{"compound": "tetragonal Fe₅GaAl₄ (110) surface", "space_group": "P4/mmm, #123", "system": "8.1 Å thin film", "method": "hybrid DFT (HSE06)", "total magnetic moment per atom [μB/atom]": 1.2}